{"compound": "zirconium disulfide (ZrS₂)", "space_group": "Pca2₁", "system": "(100) facet, d_slab = 9.6 Å", "method": "r²SCAN", "surface energy σ [J m⁻²]": 1.03}
{"compound": "tantalum (Ta)", "space_group": "Pm-3n", "system": "(001) facet, d_slab = 3.3 Å", "method": "PBE+rVV10L", "remark": "doubtful: it includes the strain energy of another functional's geometry", "surface energy σ [J m⁻²]": 2.99, "measured": "Ta (Im-3m): mean surface energy 2.5 J/m² (solid-vapor, at the melting point)"}